Simulation summary

Task: estimate the DFT-PBE result for CsCu$_{2}$Br$_{3}$ (Cmcm) (on the lattice of CsCu2I3).
Answer: wavenumber of the lowest-lying optical phonon at the Brillouin zone centre (negative if imaginary) -34.93 cm⁻¹